DFT results

r2SCAN predicts that heavily doped GaAs (F-43m) with 3.12% substitution of As by O ([O] = 6.9×10²⁰ cm⁻³) (neutral dopants in a periodic supercell, lattice constants fixed at the undoped r2SCAN values, -43m site symmetry) (remark: not checked against measurements) has an average O nearest-neighbor distance of 2.169 Å, a magnitude of the O off-centring from the lattice site of 0.00 Å and a mean nearest-neighbour distance at the substitution site in the pristine host of 2.454 Å.